{"formula": "chalcopyrite AgAlTe₂", "xc": "AFQMC on cohesion (with the RPA's size correction)", "AFQMC cohesive energy [eV per atom]": 3.26, "ratio of the correlation contribution to the total cohesive energy [%]": 45.1}
{"formula": "LiGe₂N₃", "sg": "Cmc2₁, No. 36", "xc": "AFQMC on cohesion (with the RPA's size correction)", "AFQMC cohesive energy [eV per atom]": 4.51, "ratio of the correlation contribution to the total cohesive energy [%]": 48}